Computed values

| Compound | Symmetry | Case | Theory | Remark | Result |
|---|---|---|---|---|---|
| the reactant complex of the gas-phase ligand exchange Ir(MeCp)(chd) + Al(CH3)3 → Ir(CH3)(chd) + Al(MeCp)(CH3)2 | - | singlet; chd: 1,3-cyclohexadiene | ωB97M-V//ωB97X-D3(BJ) | not checked against measurements | H(298 K) − ΣH(free reactants, 298 K) -29.4 kJ/mol |
| B and Lu co-doped wurtzite AlN (4.17% and 4.17% of cation sites, respectively) | - | stress-free, one quasi-random Al44B2Lu2N48 cell | r²SCAN | not checked against measurements | unit-cell parameter a 3.110 Å; lattice constant c 4.975 Å |
| the reaction CHCCHCCH* → CHCCHCC* + H* on Al/Co-terminated CoAl(110) | - | - | rev-vdW-DF2 | not checked against measurements | ΔE_rxn (species adsorbed separately) -0.05 eV |
| isolated Ru atom on suspended pristine bilayer SiO2 (hexagonal) | - | - | r2SCAN+rVV10 | not checked against measurements | cross-layer diffusion barrier starting at the landing site 0.30 eV |
| clean monoclinic ZrO2(-111) | - | ordered monolayer of the thiol C12H10S (R-SH → RS* + H*, R = biphenyl-4-yl, H* on a surface anion), 2.25 molecules per nm², 1 per cell | optB88-vdW on rev-vdW-DF2 geometries | not checked against measurements | reaction energy per molecule relative to the uncoated surface and gas-phase molecules (negative = favorable) -2.50 eV |
| α-In2Se3-structured In2S3 single layer | - | at -2% biaxial strain, relaxed from a polar start, fourfold metal below and sixfold above | r2SCAN+rVV10 | not checked against measurements; another form is lower than the polar one | d_min(In–S) for In with CN = 4 2.38 Å; max. In-S distance (In CN = 4) 2.49 Å; d_min(In–S) for In with CN = 6 2.52 Å; max. In-S distance (In CN = 6) 2.74 Å |
| hexagonal tantalum nitride | P-6m2, #187 | H randomly substituted for N, 5.9 per 100 lattice sites, or 12% of the N sites | LDA on PBEsol geometries | - | density of states at the Fermi level 0.23 states/(eV atom) |
| cubic tungsten | Im-3m, #229 | in compression along [111], other stresses relaxed | r²SCAN | - | true compressive stress at 12% compression 87.3 GPa; true compressive stress at 14% compression 112.0 GPa; true compressive stress at 16% compression 140.0 GPa |
| bare TiN(100) surface | - | ordered monolayer of the thiol C6H6S (R-SH → RS* + ½ H2, R = phenyl), 3.74 molecules per nm², 1 per cell | optB88-vdW on rev-vdW-DF2 geometries | not checked against measurements; noisy by about 0.05 eV | substrate workfunction (WF) before SAM deposition 3.20 eV |
| single Ni-for-Si substitution in the terminating Si plane of NiSi2(111) | - | Ni relaxes off the site | RPBE on rescaled rev-vdW-DF2 geometries | the same calculation in rev-vdW-DF2 missed its lab check on pure metals | substitutional defect formation energy E_f (μ_Ni from ferromagnetic bulk Ni, μ_Si from bulk Si) 0.45 eV; segregation energy relative to the equivalent site 4.6 Å below the surface (negative if this site is favored) 0.86 eV |
| bilayer of α-In2Se3 (fourfold side down) in AbBcA AbBcA stacking | - | sites lettered from the bottom, anions in capitals | r2SCAN+rVV10 | not checked against measurements; rough, as the gap is nearly or fully closed; a layer's own planes slip at some shifts, so it may keep its form only by symmetry | energy relative to AbBcA BcCaB stacking 95.92 meV per unit cell; interlayer distance between facing atomic planes 3.893 Å; electrostatic potential offset between vacuum plateaus (top minus bottom) -2480.7 mV |
| Al(Me-amd)(C2H5)2(ads) → Al(C2H5)2(ads) + Me-amd(ads) on RhAl(110) (Al/Rh-terminated) | - | Me-amd: N,N'-dimethylacetamidinate | RPBE//rev-vdW-DF2 | only an estimate, as no saddle converged; the reactant is unbound in this method, so this means little | ETS − EIS, with the adsorbed reactant as initial state 0.08 eV |
| gaseous SnCl3(NiPr2) | - | name: trichloro(diisopropylamido)tin | r2SCAN-D4//ωB97X-D3(BJ) | not checked against measurements | IP_vert 8.21 eV; VEA 0.57 eV; EA (adiabatic) 2.04 eV; VDE (anion) 3.10 eV |
| rutile TiO2 | P42/mnm | F on O's site, charge 0, spin 1/2, about Cs symmetry, nucleus: Ti with 6 O at 1.88 to 2.01 Å, 2.84 Å from the atom with the most spin | r2SCAN on HSE06 geometries | - | spin-up minus spin-down electron count in the atom's Voronoi cell 0.156 electrons |
| gaseous FeOBr | - | name: bromooxoiron | ωB97M-V without VV10//ωB97X-D3(BJ) | - | net dipole moment 0.58 D |
| Q³ α-cristobalite SiO2(101) surface (4.9 SiOH nm⁻²) | - | band of the Hf-O stretch of OH bonded to Hf (the 3rd highest in wavenumber of 3 such; 2 modes per cell) at the reacting site before the step Hf-O-H* + HfCl4 → Hf-O-HfCl3* + HCl (earlier: HfCl4 binds at O-H and loses Cl as HCl, then H2O replaces the grafted group's Cl with OH, releasing HCl (three times)), 1.6 nm² cell | r2SCAN+rVV10 | not checked against measurements | IIR per cell (E ⊥ surface) 14 km/mol |